Formula	Case	Method	Remark	C_Q (e²qQ/h) of ¹¹⁵In [MHz]
reduced-density amorphous InGaZnO4 (ρ = 4.75 g cm⁻³)	In atom (bonded to 5 O; 3.22 Å from the defect) at interstitial H (charge +1; as a hydroxyl; nearest metals In at 2.7 Å, In at 2.8 Å, Zn at 2.9 Å, In at 3.2 Å and In at 3.6 Å)	HSE06 on r2SCAN geometries	such values missed their lab check, which had only other elements; a learned potential made the glass; includes a lasting rearrangement of the glass	359